Computed values

According to r²SCAN with HSE06 band edges, N on O's site in Mg3Nb2O8 (Cmce) (site 8f at 0 0.0 0.24) has a FWHM at 300 K of the luminescence from electron capture by a centre of charge 0 of 0.70 eV.
At the hybrid DFT (HSE06) level, Ru on Cd's site in zinc-blende CdTe (F-43m) shows a FWHM at 300 K of the luminescence from electron capture by a centre of charge +1 of 0.29 eV.
According to r²SCAN with HSE06 band edges, Na on Sr's site in β-SrCN2 (R-3m) (remark: further charges may be stable) has a FWHM at 300 K of the luminescence from electron capture by a centre of charge 0 of 0.54 eV.
According to r²SCAN with HSE06 band edges, a fluorine self-interstitial in Ba(AsF$_6$)F (P$\bar{1}$, No. 2) has a FWHM at 300 K of the luminescence from electron capture by a centre of charge 0 of 0.86 eV.